r²SCAN gives Ga7BN8 [Cm] a volume of 10.6 Å^3/atom. Ziman's formula (on r²SCAN's electron-phonon coupling, with PBEsol's spin-orbit correction) gives KAuCd2 [R3m] a phonon-limited TCR at 300 K (r2SCAN, including any SOC correction) of 0.338 % per K. r²SCAN+rVV10 predicts that the (112) surface of Ni5Cu2Sb [I4/mmm] (no spin) has a surface energy per unit area of 2.20 J/m2. r²SCAN gives CaMgS2 [R-3m] a density ρ of 2.63 g/cm³, a formation energy ΔEcp relative to the most competing phases of 28 meV/atom and a cohesive energy (E_coh) of 4.47 eV atom⁻¹. r²SCAN predicts that Ca2ZrTiSi2O10 [P-1] has a volume of 12.1 Å^3/atom. r²SCAN predicts that the (10-11) surface of Mg3MnNi8 [R3m] has a surface energy per unit area of 1.83 J/m2. r²SCANh gives MgSiAsP [I212121] an electronic dielectric constant of 7.81, a lowest zone-center optical phonon frequency of 105 1/cm and a max. Gamma-point phonon frequency (incl. LO/TO splitting) of 502 1/cm. HSE gives CdSnGeSbP [P1] a formation energy per atom of 0.04 eV atom⁻¹. r²SCAN+rVV10 predicts that the Y2Zn2Te (0001) surface [P-6m2] has a surface energy per unit area of 1.03 J/m2. r²SCANh, of the electrons alone, at long wavelengths predicts that Cu2ZnSiSe3S [Cm] has a birefringence magnitude of 0.097 and a real part of the refractive index of 2.653. r²SCAN predicts that the magnesium dithiocyanate (112) surface [C2/m] has a surface energy per unit area of 0.11 J/m2. r²SCAN gives LaNiSb [P6_3/mmc] a formation energy per atom of -0.97 eV atom⁻¹.